Computed values

DFT (r2SCAN) gives the (100) face of Y-Mn-Al compound YMnAl (P4/nmm, #129) (10.5 Å film) (remark: doubtful: it includes the strain energy of another functional's geometry) a surface energy of 1.41 J/m². SevenNet-0 (machine-learned potential) gives LiCuAgTeS3I (P1) a shear modulus (Hill average) of 6.17 GPa, a Young's modulus (Hill average) of 17.21 GPa, a highest zone-centre vibration of the computed cell of 304.2 cm⁻¹ and an energy of mixing from Li2CuTeS3I and CuAg2TeS3I in the Cm structure of 1.761 meV/atom. DFT (r2SCAN) predicts that the (010) face of calcium fluoride CaF₂ (Pmc2₁, #26) (8.3 Å film) has a mean distance to the nearest neighbour of 2.232 Å, a distance between the film's outermost nuclei of 6.993 Å and a shortest distance between two atoms of 2.123 Å. HSE06@PBE predicts that the (001) face of baddeleyite (ZrO₂) (10.4 Å film) has an electron affinity of 2.78 eV. As measured, ZrO2 (phase not stated) has an electron affinity of 2.4 eV. PET-OMat-S (machine-learned potential) gives CaHfNP (R3m) a lowest optical phonon at the zone centre (negative if imaginary) of 116.2 cm⁻¹. DFT (PBE) gives Ni₂CeSiGe (I4mm, #107) an elastic constant C44 of 52.69 GPa, a Poisson's ratio (Hill average) of 0.314, a longitudinal speed of sound in a polycrystal of 5.161 km/s, a transverse speed of sound in a polycrystal of 2.688 km/s and an elastic Debye temperature of 354.3 K. hybrid DFT (HSE06) gives the PdSeS(010) surface (Pca2₁, #29) (17.6 Å film) a computed band gap of 0.50 eV. Experimentally, bulk PdSeS (PdS2 type) has a band gap of 0.65 eV. DFT (PBE) gives the 1T-MnLi₂O₂(0001) surface (15.7 Å film) a net moment of 1.00 μB per atom. DFT-LDA predicts that Cᵢ⁰ in vanadium tantalum niobium carbide VTaNbC₃ (P3m1, #156) (24-atom cell) has a density of states within about 0.4 eV of the Fermi level of 0.358 states/eV per atom. HSE06@PBE predicts that the (110) face of lithium silver chloride LiAgCl₂ (P4/mmm, #123) (10.7 Å film) has an electron affinity of 3.23 eV. DFT (PBEsol) gives the (111) face of awaruite (FeNi₃) (8.1 Å film) a mean distance to the nearest neighbour of 2.414 Å, a distance between the film's outermost nuclei of 5.972 Å and a shortest distance between two atoms of 2.391 Å. MACE-MPA-0+D3(BJ) (machine-learned potential) gives the strontium hafnium zirconium oxide Sr₂HfZrO₆ (I4/m, #87) a volume of 13.9 Å³ per atom. HSE06@PBE gives the BaPSe₃(010) surface (P2₁/c, #14) (8.1 Å film) (remark: doubtful: the step to a band edge, which was taken from another method's bands, may not hold here) a computed smallest direct gap of 0.365 eV. hybrid DFT (HSE06) predicts that V_Zn⁰ (site 3 of 3) in magnesium zinc oxide MgZn₂O₃ (P2/m, #10) (48-atom cell) (remark: doubtful) has a net spin moment of the cell of 2 μB. DFT (PBE) predicts that V_Si⁰ (site 2 of 2) in SnHfSi₂O₈ (I-4m2, #119) (36-atom cell, from the pure elements) has a defect formation energy of 13.85 eV. DFT (PBEsol) gives the scandium hafnium carbide ScHf₂C₃ (P-3m1, #164) a density of states within about 0.2 eV of the Fermi level of 0.316 states/eV per atom. r2SCAN+rVV10 gives the TaSiAs(100) surface (P4/nmm, #129) (8.7 Å film) a density of states within about 0.2 eV of the Fermi level of 0.439 states/eV per atom. RPBE gives B_Si in SnSiO₄ (Pc, #7) (1 in 4) a net spin moment of the cell of 1 μB and a largest spin moment on one atom of 0.532 μB. DFT-LDA predicts that the zirconium titanium nitride ZrTiN₂ (P-6m2, #187) (remark: doubtful) has a mean Fermi velocity of 4.263 10⁵ m/s. DFT (PBE) predicts that a slab cut parallel to the (001) plane of Pd (about 14 Å thick, with Pt for the outermost Pd) has a density of states within about 0.2 eV of the Fermi level of 2.224 states/eV per atom. DFT (PBEsol) predicts that the copper titanium oxide CuTiO₂ (R-3m, #166) has a lattice constant a of 2.909 Å, a lattice constant c of 17.88 Å, a density of 5.453 g/cm³, a mean distance to the nearest neighbour of 1.899 Å and a shortest distance between two atoms of 1.859 Å. HSEsol predicts that the (11-20) face of magnesium zinc sulfide MgZn₄S₅ (R3m, #160) (3.9 Å film) has a computed smallest direct gap of 4.154 eV. DFT (PBEsol) predicts that a neutral Sb-on-Se antisite (next to 3 Sb) in a sheet of BiSbSe3 (under +1.5% of biaxial strain in its plane, 35-atom cell) (remark: doubtful) has a net spin moment of the cell of 0.446 μB and a largest spin moment on one atom of 0.033 μB. PET-OMat-S+D3(BJ) (machine-learned potential) predicts that Bi₄Se₃S₂Te (Cm, #8) has an energy of formation of -0.36 eV per atom. DFT-LDA gives a two-dimensional structure of As₂S₃ (P-1, #2) (2 layers) an ionization potential of 5.71 eV. RPBE predicts that the hafnium zirconium oxide HfZrO₄ (I4₁/a, #88) has a computed smallest direct gap of 4.370 eV. SevenNet-l3i5 (machine-learned potential) gives the Lu-Zr-Pt-Au compound LuZrPt₃Au (Cm, #8) (remark: doubtful: the cell and its end members may not have kept one structure) an energy of mixing from LuZrAu4 and LuZrPt4 in the C2/m structure of -35.35 meV/atom. DFT (PBEsol) gives the w-BN(11-20) surface (5.1 Å film) an electron affinity of 2.76 eV. When BN (cubic, F-43m) is measured, the electron affinity is -0.3 eV. PBE+D3(BJ) gives Al6As2PSb3 (P31m) an energy of formation of -0.23 eV per atom. DFT (PBEsol) gives a slab cut parallel to the (010) plane of cadmium tin oxide Cd₂SnO₄ (about 10 Å thick, with Zn for the outermost Cd) an electron affinity of 5.70 eV. DFT (PBEsol) predicts that the La-Co-Ni compound LaCo₃Ni₂ (Cmmm, #65) has a net moment of 0.78 μB per atom. DFT (r2SCAN) predicts that a two-dimensional structure of YLaGeI₂ (R3m, #160) (2 layers) (remark: doubtful) has an electron affinity of 4.69 eV.